Calculated properties

When ordered NbAs0.5P0.5 (010) in Imm2, orthorhombic (6.9 Å thin film) is calculated with r2SCAN meta-GGA (remark: doubtful: it includes the strain energy of another functional's geometry), the surface energy per unit area is 2.5 J/m².

We ran DFT (PBEsol) on Al4 Cd1 Pt1 (11-20) in R-3m, rhombohedral (8.5 Å thin film) and found that its surface energy per unit area is 1.2 J/m².

We ran PET-OMat-S (machine-learned potential) on Mo1 P3 Ta1 W1 (11-20) in P3m1, trigonal (9.7 Å thin film) and found that its surface energy per unit area is 2.3 J/m².

When the (11-20) surface of In2PSb in R3m (8.8 Å film) is calculated with SevenNet-0 (machine-learned potential), the surface energy per unit area is 0.3 J/m².

We ran DFT-LDA on beta-FeB (001) in Pnma, orthorhombic (5.9 Å thin film) (remark: doubtful: it includes the strain energy of another functional's geometry) and found that its surface energy per unit area is 3.6 J/m².

When C1 N1 Nb1 Ta1 (11-20) in R3m, rhombohedral (7.9 Å thin film) is calculated with DFT (PBE), the surface energy per unit area is 2.7 J/m².

When Al1 Ge1 Na1 (100) in P4/nmm, tetragonal (6.2 Å thin film) is calculated with DFT (PBEsol), the surface energy per unit area is 0.7 J/m².

We ran r2SCAN meta-GGA on As2 B3 Sb1 (010) in Imm2, orthorhombic (20.9 Å thin film) and found that its surface energy per unit area is 1.6 J/m².

We ran DFT (PBE) on ordered Ga0.5Al0.5N (11-20) in R3m, rhombohedral (4.7 Å thin film) and found that its surface energy per unit area is 2.0 J/m².

We ran DFT (PBE) on the (100) surface of TiSi in Cmmm (14.5 Å film) (remark: doubtful: it includes the strain energy of another functional's geometry) and found that its surface energy per unit area is 1.5 J/m².

We ran PW91 on Se1 Te1 (110) in P4/mmm, tetragonal (14.3 Å thin film) (remark: doubtful: it includes the strain energy of another functional's geometry) and found that its surface energy per unit area is 0.1 J/m².

When ordered Ta0.5Nb0.5C (100) in C2/m, monoclinic (6.3 Å thin film) is calculated with PET-OMAD-S (machine-learned potential), the surface energy per unit area is 3.4 J/m².

When Al2 In1 N2 P1 (11-20) in P3m1, trigonal (3.5 Å thin film) is calculated with DFT (PBEsol), the surface energy per unit area is 0.8 J/m².

When rock-salt InN (001) in Fm-3m, cubic (13.9 Å thin film) is calculated with DFT (PBEsol), the surface energy per unit area is 0.9 J/m².

When the (110) surface of chalcopyrite BeSnAs2 in I-42d (4.0 Å film) is calculated with RPBE (remark: doubtful: it includes the strain energy of another functional's geometry), the surface energy per unit area is 0.6 J/m².

We ran DFT (PBEsol) on Hf3 S4 (001) in C2/m, monoclinic (5.6 Å thin film) and found that its surface energy per unit area is 0.5 J/m².

When the (11-20) surface of Al3PAs2 in P3m1 (9.9 Å film) is calculated with DFT (PBE), the surface energy per unit area is 0.8 J/m².

We ran DFT (PBE) on Fe (111) in Fm-3m, cubic (7.9 Å thin film) (remark: doubtful: it includes the strain energy of another functional's geometry) and found that its surface energy per unit area is 2.8 J/m². Measurements on Fe (δ, Im-3m) find a mean surface energy of 1.91 J/m² (at melting point, in argon, zero creep).

We ran DFT-LDA on Al1 In2 Sb3 (11-20) in P3m1, trigonal (4.5 Å thin film) (remark: doubtful: it includes the strain energy of another functional's geometry) and found that its surface energy per unit area is 0.5 J/m².

When B1 GaN (001) (8.4 Å thin film) is calculated with r2SCAN meta-GGA (remark: doubtful: it includes the strain energy of another functional's geometry), the surface energy per unit area is 1.1 J/m².

We ran PBE+SOC on Pb1 Si1 Sn2 (11-20) in R3m, rhombohedral (6.7 Å thin film) (remark: doubtful: it includes the strain energy of another functional's geometry) and found that its surface energy per unit area is 0.6 J/m².

We ran DFT (PBE) on zinc-blende AlN (110) (10.8 Å thin film) (remark: doubtful: it includes the strain energy of another functional's geometry) and found that its surface energy per unit area is 2.3 J/m².

When the (0001) surface of Nb2Mn in P-3m1 (8.5 Å film) is calculated with DFT (PBE) (remark: doubtful), the surface energy per unit area is 2.2 J/m².

When B1 PbS (110) (10.4 Å thin film) is calculated with SevenNet-l3i5 (machine-learned potential), the surface energy per unit area is 0.4 J/m².